the study of a defect (r²SCAN, against HSE06's band edges) predicts that O vacancy in La5Nd3O12 (P3m1) has a mid-gap formation energy of an O vacancy at the oxygen-poor limit of -2.08 eV. the study of a defect (r²SCAN, against HSE06's band edges) gives an O vacancy in orthorhombic LiTa₅O₁₃ (Pmc2₁, No. 26) a mid-gap formation energy of an O vacancy at the oxygen-poor limit of -1.86 eV. the study of a defect (r²SCAN, against HSE06's band edges) gives an O vacancy in andalusite-type Al₂GeO₅ a mid-gap formation energy of an O vacancy at the oxygen-poor limit of 1.01 eV.